Compound; Symmetry; Theory; Calculated direct band gap [eV]
GaZnNO; Pmc2_1, orthorhombic; AM05; 1.286
Ba2AuN; R3m; r²SCAN+rVV10; 1.037